Simulation summary

formula  case  method  remark  stable charge state for E_F from E_V to E_C in SnO [e]
unbroken Sn-Al bond near the interface between amorphous Al2O3 and SnO(001)  at a depth of 0.7 Å in the SnO from interface 1, with 1 Al + 4 O as nearest neighbors  HSE06+D3(BJ)  one site in one model; shallow levels aren't counted  0.00